- distorted cubic TaN(100) without adsorbates, surface Ta atom (bonded to 5 N, and to N of the adsorbate; 0.6 Å below the adsorbate-free surface's top heavy atom) beside intact adsorbed SiMe3(NHSiMe3), coverage 0.65 per nm²: r²SCAN+rVV10 (remark: the thin slab distorts; the surface is metastable, as it has a lower form; at best metastable, as a reacted form is lower) minimum Ta–N bond length 2.17 Å, distance from Ta to its farthest bonded N neighbor 2.34 Å, Ta–N bond length to the adsorbate 2.50 Å